Simulation summary

LaIrZn3 [Cmcm] / DFT (r2SCAN) / lanthanum electric field gradient (EFG) asymmetry parameter 0.88 / V$_{zz}$ at the Ir nucleus 26.7 ×10²¹ V/m² / iridium electric field gradient (EFG) asymmetry parameter 0.06
LaIrIn$_2$ [Cmcm, orthorhombic] / DFT (r2SCAN) / lanthanum electric field gradient (EFG) asymmetry parameter 0.46 / V$_{zz}$ at the Ir nucleus 30.0 ×10²¹ V/m² / iridium electric field gradient (EFG) asymmetry parameter 0.25